Calculations on NaAgAuTaO4 [P2/c] with HSE06 yield a volume per atom of 14.6 Å3/atom.
Calculations on Cu5In2Al3O10 [C2/m] with HSE06 yield a theoretical smallest direct gap of 2.69 eV, a theoretical band gap including spin-orbit coupling of 2.66 eV, a mass per unit volume of 5.75 g/cm3 and a formation energy with respect to competing phases of 52 meV per atom.